{"formula": "BiSiSe3", "sg": "R-3", "xc": "HSE06+D3", "net magnetization [Bohr magnetons per atom]": 0.00}
{"formula": "RbFeF6", "sg": "R-3", "xc": "r2SCAN+U", "bulk elastic modulus [GPa]": 19}
{"formula": "Li2LaGaSe4", "sg": "I-42m", "xc": "HSE06", "computed direct band gap [eV]": 2.46, "volumetric mass density [g/cm^3]": 4.89, "energy above the convex hull of competing phases [meV per atom]": 35}
{"formula": "Ni2Rh3O8", "sg": "R-3m", "xc": "Meep, on r2SCAN+U", "polarization extinction ratio (PER) of the wire grid at 365 nm [dB]": 10.0, "WGP transmission T (λ = 365 nm) [%]": 80}
{"formula": "CuHgZnGaSe4", "sg": "P-42_1m", "case": "temperature: 300", "xc": "Boltzmann equation in PET-MAD, on a structure that the potential relaxed and DFT didn't", "average lattice thermal conductivity at 300 K from the Boltzmann transport equation with a machine-learned potential [W/m-K]": 1.06, "largest principal value of the lattice thermal conductivity tensor at 300 K (machine learning interatomic potential, phonon BTE) [W/m-K]": 1.33, "LTC in the most thermally resistive direction at 300 K from the phonon Boltzmann equation with MLIP force constants [W/m-K]": 0.54, "κ_L,max/κ_L,min at 300 K (MLIP, BTE)": 2.46, "mean phonon thermal conductivity κ_ph at 300 K for isotopically pure material (Boltzmann transport, machine-learned force field) [W/m-K]": 1.08, "mode-averaged relative phonon linewidth ⟨Γ/ω⟩ (MLFF + BTE, 300 K) [%]": 3.98}
{"formula": "Sn9W4S23", "sg": "P3", "xc": "HSE06+D3", "net magnetization [Bohr magnetons per atom]": 0.00}
{"formula": "LiAlSnS4", "sg": "I-4", "xc": "r2SCAN+rVV10", "volumetric mass density [g/cm^3]": 2.92, "energy above the convex hull of competing phases [meV per atom]": 47, "crystal binding energy relative to isolated atoms [eV/atom]": 4.04}
{"formula": "Rb2Ba2ZrSb2Te2", "sg": "C2/c", "xc": "HSE06", "computed direct band gap [eV]": 1.73}
{"formula": "SrInGaO4", "sg": "Pnma", "xc": "r2SCAN", "volumetric mass density [g/cm^3]": 6.58, "energy above the convex hull of competing phases [meV per atom]": 66, "crystal binding energy relative to isolated atoms [eV/atom]": 4.89}
{"formula": "Ba4Nb2O9", "sg": "P321", "xc": "r2SCAN", "cell volume per atom [Å^3/atom]": 17.3}
{"formula": "AgGe2P3", "sg": "Cmc2_1", "case": "gap: HSE06, wavelength: 365, period: 100, width: 30, height: 150", "xc": "r2SCAN with the gap of HSE06, with independent particles", "n_film(365 nm)": 3.29, "film extinction coefficient at 365 nm": 2.55}
{"formula": "tristrontium tungstate(11-1) surface", "sg": "P2_1/c", "xc": "r2SCAN", "E_surf [J/m2]": 0.99}
{"formula": "CaLaIn6", "sg": "Fm-3m", "xc": "r2SCAN, for the best-conducting or the mean polarisation", "first plasmon energy E_p (best-conducting or mean polarisation) [eV]": 11.63}
{"formula": "Li3Pt4Ge", "sg": "Im-3m", "xc": "r2SCAN", "volumetric mass density [g/cm^3]": 13.95, "energy above the convex hull of competing phases [meV per atom]": -19, "crystal binding energy relative to isolated atoms [eV/atom]": 4.57, "density of states at the Fermi level [per eV per atom]": 0.13}
{"formula": "CsTl3Sn4S6(110) surface", "sg": "P-1", "xc": "r2SCAN+rVV10", "IP [eV]": 3.74}
{"formula": "Pt2Cu", "sg": "P-3m1", "xc": "optB86b-vdW", "heat of formation [eV/atom]": -0.10}